{"formula": "BaAlGeH", "sg": "P3m1, #156", "xc": "PBEsol on HSE06 bands + spin-orbit coupling", "hole mobility at 300 K (in the basal plane) [cm²/(V s)]": 200.2, "hole mobility at 300 K (along c) [cm²/(V s)]": 82.99, "hole mobility at 300 K (along the stress) [cm²/(V s)]": 82.99, "hole mobility at 300 K (across the stress, on average) [cm²/(V s)]": 200.2}
{"formula": "GaBP2", "sg": "R3m", "xc": "PBEsol on HSE06 bands + spin-orbit coupling", "hole mobility at 300 K (in the basal plane) [cm²/(V s)]": 701.3, "hole mobility at 300 K (along c) [cm²/(V s)]": 247.9, "hole mobility at 300 K (in the strained plane, on average) [cm²/(V s)]": 701.3, "hole mobility at 300 K (normal to the strained plane) [cm²/(V s)]": 247.9}
{"formula": "Zn₂STe", "sg": "R3m, #160", "xc": "PBEsol on HSE06 bands + spin-orbit coupling", "hole mobility at 300 K (in the basal plane) [cm²/(V s)]": 255.3, "hole mobility at 300 K (along c) [cm²/(V s)]": 38.83, "hole mobility at 300 K (along the stress) [cm²/(V s)]": 38.83, "hole mobility at 300 K (across the stress, on average) [cm²/(V s)]": 255.3}
{"formula": "InGaN₂", "sg": "R-3m, #166", "xc": "PBEsol on HSE06 bands + spin-orbit coupling", "hole mobility at 300 K (in the basal plane) [cm²/(V s)]": 56.70, "hole mobility at 300 K (along c) [cm²/(V s)]": 106.1, "hole mobility at 300 K (along the stress) [cm²/(V s)]": 106.1, "hole mobility at 300 K (across the stress, on average) [cm²/(V s)]": 56.70}
{"formula": "NaInSe2", "sg": "R-3m", "xc": "PBEsol on HSE06 bands + spin-orbit coupling", "hole mobility at 300 K (in the basal plane) [cm²/(V s)]": 15.26, "hole mobility at 300 K (along c) [cm²/(V s)]": 2.344, "hole mobility at 300 K (in the strained plane, on average) [cm²/(V s)]": 15.26, "hole mobility at 300 K (normal to the strained plane) [cm²/(V s)]": 2.344}
{"formula": "BeZnS2", "sg": "P3m1", "xc": "PBEsol on HSE06 bands + spin-orbit coupling", "hole mobility at 300 K (in the basal plane) [cm²/(V s)]": 60.62, "hole mobility at 300 K (along c) [cm²/(V s)]": 36.66, "hole mobility at 300 K (along the stress) [cm²/(V s)]": 36.66, "hole mobility at 300 K (across the stress, on average) [cm²/(V s)]": 60.62}
{"formula": "GaB2N2P", "sg": "I-4m2", "xc": "PBEsol on HSE06 bands + spin-orbit coupling", "hole mobility at 300 K (in the basal plane) [cm²/(V s)]": 264.8, "hole mobility at 300 K (along c) [cm²/(V s)]": 141.0, "hole mobility at 300 K (in the strained plane, on average) [cm²/(V s)]": 264.8, "hole mobility at 300 K (normal to the strained plane) [cm²/(V s)]": 141.0}
{"formula": "Ga₂AlN₃", "sg": "P3m1, #156", "xc": "PBEsol on HSE06 bands + spin-orbit coupling", "hole mobility at 300 K (in the basal plane) [cm²/(V s)]": 80.37, "hole mobility at 300 K (along c) [cm²/(V s)]": 15.09, "hole mobility at 300 K (in the strained plane, on average) [cm²/(V s)]": 80.37, "hole mobility at 300 K (normal to the strained plane) [cm²/(V s)]": 15.09}